TlSe-type InGaSe2 [I4/mcm], +0.75% biaxial strain in the (110) plane by LDA -> strain energy per atom 0.658 meV per atom, average in-plane stress (tensile positive) 0.579 GPa
ordered Ge0.75Si0.25 [No. 187], under uniaxial strain of -3% in the [0001] direction by r2SCAN -> strain energy per atom 11.91 meV per atom, applied uniaxial stress (σ > 0 for tension) -5.578 GPa
ScIn4GaN6 [No. 156], +1.5% (0001) biaxial strain by LDA -> strain energy per atom 4.741 meV per atom, average in-plane stress (tensile positive) 3.641 GPa
rutile-type SiO2, under uniaxial strain of +4.5% in the [110] direction by BKS (force field) -> strain energy per atom 25.99 meV per atom, applied uniaxial stress (σ > 0 for tension) 22.68 GPa